Simulation summary

Sc4TlIn3Se8 [R-3m, no. 166] by PBEsol -> shear modulus (Hill average) 28.48 GPa, Young's modulus (Hill average) 71.41 GPa, elastic constant C11 85.36 GPa, elastic constant C12 23.94 GPa, elastic constant C13 31.50 GPa, elastic constant C33 91.30 GPa
Pd3Ni7 [C2/m, no. 12] by MEAM (force field) -> shear modulus (Hill average) 73.58 GPa, Young's modulus (Hill average) 195.2 GPa, Poisson's ratio (Hill average) 0.326, longitudinal speed of sound in a polycrystal 5.383 km/s, transverse speed of sound in a polycrystal 2.733 km/s, elastic Debye temperature 395.0 K
ZnAs4 [P2_1/c, no. 14] by MACE-MPA-0 (machine-learned potential) -> shear modulus (Hill average) 21.07 GPa, Young's modulus (Hill average) 55.40 GPa, highest zone-centre vibration of the computed cell 235.3 cm⁻¹, Poisson's ratio (Hill average) 0.315, longitudinal speed of sound in a polycrystal 3.792 km/s, transverse speed of sound in a polycrystal 1.971 km/s
Cd5SSe4 [I-4m2] by PET-MAD-S 1.6 (machine-learned potential) -> shear modulus (Hill average) 15.34 GPa, Young's modulus (Hill average) 41.79 GPa, elastic constant C11 76.09 GPa, elastic constant C12 30.72 GPa, elastic constant C13 44.67 GPa, elastic constant C33 61.24 GPa
TiMoSi [P-62m] by PET-OMat-S (machine-learned potential) -> shear modulus (Hill average) 83.37 GPa, Young's modulus (Hill average) 217.4 GPa, elastic constant C11 312.3 GPa, elastic constant C12 143.8 GPa, elastic constant C13 130.1 GPa, elastic constant C33 243.8 GPa
La4Cu6ZnCdSn8 [I-42m, no. 121] by PET-MAD-S 1.6 (machine-learned potential) -> shear modulus (Hill average) 23.03 GPa, Young's modulus (Hill average) 63.08 GPa, highest zone-centre vibration of the computed cell 220.7 cm⁻¹, energy of mixing from La2Cu3ZnSn4 and La2Cu3CdSn4 in the P-4m2 structure 0.612 meV/atom, Poisson's ratio (Hill average) 0.369, longitudinal speed of sound in a polycrystal 3.787 km/s
CaAu3Sn3 [P2_1/m, no. 11] by PET-MAD-S 1.6 (machine-learned potential) -> shear modulus (Hill average) 6.95 GPa, Young's modulus (Hill average) 19.92 GPa, Poisson's ratio (Hill average) 0.433, longitudinal speed of sound in a polycrystal 2.442 km/s, transverse speed of sound in a polycrystal 0.840 km/s, elastic Debye temperature 98.90 K
Ti2Mo5 [R-3m, no. 166] by PET-MAD-S 1.6 (machine-learned potential) -> shear modulus (Hill average) 72.82 GPa, Young's modulus (Hill average) 191.7 GPa, elastic constant C11 263.7 GPa, elastic constant C12 121.5 GPa, elastic constant C13 133.9 GPa, elastic constant C33 260.8 GPa